{"formula": "diamond cubic silicon", "case": "thallium at a substitutional site, charge 0, spin 1/2, about C3v symmetry, nucleus: Tl with 4 Si at 2.52 to 2.64 Å, part of the defect, 2.64 Å from the atom with the most spin", "xc": "r²SCAN on HSE06 geometries", "remark": "probably depends on the cell's size", "net spin within the atom's Voronoi cell [electrons]": 0.075}
{"formula": "peroxide-type STH defect (q = +2) in a-Ga2O3", "case": "in the few-Å vicinity of a VBM O atom, initially threefold coordinated by Ga (1.80, 1.87, 2.13 Å)", "xc": "r2SCAN", "remark": "a learned potential made the glass; not checked against measurements, and a related check on crystals missed; one site in one model", "transition level (0/2+) below E_c [eV]": 2.44, "transition level (0/2+) above E_v [eV]": 0.08}
{"formula": "CoCl2···N2H4 precursor complex on the gas-phase protolysis pathway to Co(NH2NH)Cl + HCl", "case": "multiplicity = 4", "xc": "ωB97X-D3(BJ)", "S − S(separated reactants) at 298 K and 1 bar [J/(mol K)]": -128.4, "Hirshfeld fragment charge (first reactant) [e]": -0.26, "excess of spin-up over spin-down electrons on the first reactant's atoms": 2.92}
{"formula": "hydrogenated amorphous silicon carbonitride (SiCN:H) with 21% H (modelled as Si46N32C26H28)", "case": "reaction Si-H + HF → Si-F + H2 of one molecule with one Si-H bond, at one 1.48 Å bond picked for a low product, with the attacked Si bonded to 1 H and 3 N, and the leaving H to 1 Si", "xc": "r²SCAN+rVV10", "remark": "this method missed its lab check on reaction energies; the glass is a bond-switching model; this glass's gap and easiest reactions may be those of defects", "Gibbs energy of reaction Δ_rG (25 °C, by-product as a free gas, all partial pressures 1 bar) [eV]": -1.62, "Gibbs energy of reaction Δ_rG (400 °C, by-product as a free gas, all partial pressures 1 bar) [eV]": -1.54, "Gibbs energy of reaction Δ_rG (900 °C, by-product as a free gas, all partial pressures 1 bar) [eV]": -1.46}
{"formula": "amorphous mixed oxide of indium, gallium and zinc in the atomic proportions 5:1:3", "case": "O atom (of those within 4 Å) whose 1s level changes most at an O vacancy holding one H (charge -1; with two electrons trapped on metals)", "xc": "LAK ΔSCF on r²SCAN geometries", "remark": "not checked against measurements; a learned potential made the glass; most sites may ionize in a larger cell; most sites are probably less stable than at charge +1", "1σ of the O 1s CLS (N = 6 sites) [eV]": 0.50}
{"formula": "gaseous GeF(NH2)2", "case": "name: diamidofluorogermanium", "xc": "ωB97X-D3(BJ)", "minimum Hirshfeld spin population on a single amido ligand": 0.11, "highest Hirshfeld fragment spin population among the amido ligands": 0.18}
{"formula": "amorphous InGaZnO4 generated with a cooling rate of 270 K/ps", "case": "O atom (neighbours Ga at 1.83 Å (which has 4 O), Ga at 1.85 Å (4 O), In at 2.30 Å (3 O); 2.96 Å from the defect) at an O vacancy holding one H (charge -1; as H on metal; the missing O was bonded to 2 In and 1 Zn; nearest metals In at 1.9 Å, In at 2.0 Å, In at 2.6 Å, Ga at 3.2 Å and Ga at 3.3 Å)", "xc": "r²SCAN ΔSCF", "remark": "not checked against measurements; a learned potential made the glass; metals trap two of the electrons, and in HSE06 such forms are almost never as stable as charge +1; includes a lasting rearrangement of the glass; without the cell's charged background, about 0.2 eV higher per unit of positive charge", "oxygen 1s core-level binding energy minus its mean value in the film without defects [eV]": 0.28}
{"formula": "dimerized Si0.5Ge0.5(100) with OH at the Si end and H at the Ge end of each dimer, on alternating sides of the row", "case": "etch step (*Ge)2(*GeH)Si(OH) + HF(g) → (*Ge)2(*GeH)SiF + H2O(g) (HF replacing OH), central Si with r(Si–O) = 1.66 Å and r(Si–Ge) = 2.39, 2.39, 2.46 Å before reaction, scissile bond 1.66 Å, A_cell = 1.22 nm²", "xc": "transition-state theory on HSE06-D3(BJ)//r²SCAN+rVV10 with a ωB97M-V cluster correction", "remark": "r2SCAN+rVV10 missed its lab check on barriers; one random arrangement of the alloy", "base-10 logarithm of the reaction rate in s⁻¹ per unoccupied site, starting from the gaseous reactant at 1 Torr and 25 °C": -7.7, "base-10 logarithm of the reaction rate in s⁻¹ per unoccupied site, starting from the gaseous reactant at 1 Torr and 250 °C": -3.5, "base-10 logarithm of the reaction rate in s⁻¹ per unoccupied site, starting from the gaseous reactant at 1 Torr and 600 °C": -1.2, "log10 of the forward rate constant (s⁻¹) at 25 °C, starting from the adsorbed reactant": -7.2, "log10 of the forward rate constant (s⁻¹) at 250 °C, starting from the adsorbed reactant": 1.2, "log10 of the forward rate constant (s⁻¹) at 600 °C, starting from the adsorbed reactant": 5.5}
{"formula": "a single Pt adatom on bare NiSi(010), in the setting Pnma, whose b is the shortest axis", "case": "including any reaction with the surface", "xc": "RPBE", "remark": "the same calculation in r2SCAN+rVV10 missed its lab check; may include a change of the surface itself; it reacts with the surface, and a lower structure may well be missing; the thin slab distorts; the surface is metastable, as it has a lower form", "−E_ads, relative to the free atom (positive for stable adsorption) [eV]": 5.85}
{"formula": "H3O⁺-promoted hydrolysis of the B-F bond of [B(OH)2F-F]⁻ in water", "case": "3 more waters included explicitly, 1 mol dm⁻³ etchant, proceeds dissociatively", "xc": "ωB97M-V/SMD//B3LYP-D4", "remark": "this method missed its lab check; the change with temperature is unreliable", "Gibbs free energy barrier at 80 °C (largest rise from the reactants or any preceding minimum) [kJ/mol]": 56.8, "log10 k (Eyring, per bond, k in s⁻¹, 80 °C, 1 M etchant)": 4.5, "Gibbs free energy barrier at 160 °C (largest rise from the reactants or any preceding minimum) [kJ/mol]": 72.3, "log10 k (Eyring, per bond, k in s⁻¹, 160 °C, 1 M etchant)": 4.2}
{"formula": "HfO2:Si (Pca2₁, Si on 9.38% of cation sites)", "case": "zero pressure, one Hf29Si3O64 SQS", "xc": "r²SCAN+rVV10", "remark": "the polar phase is strongly distorted; the cell is held, and may deform if free", "effective IR-active phonon frequency [cm-1]": 258}
{"formula": "ruthenium", "sg": "Fm-3m", "case": "(111) extrinsic stacking fault", "xc": "r2SCAN", "remark": "not checked against measurements", "planar fault energy [mJ/m²]": -430, "unrelaxed fault energy [mJ/m²]": -354}